Computed values

| Crystal | Symmetry | Theory | Remark | Result |
|---|---|---|---|---|
| Ag (silver) | - | WC | - | density of states within about 0.2 eV of the Fermi energy 0.275 states/eV per atom; mean magnitude of the group velocity on the Fermi surface 13.87 10⁵ m/s |
| C15 YIr2 | Fd-3m, no. 227 | DFT-r2SCAN | doubtful: the average over energy may be far from the value at the Fermi level itself, and can even change the other way | density of states within about 0.4 eV of the Fermi energy 0.682 states/eV per atom |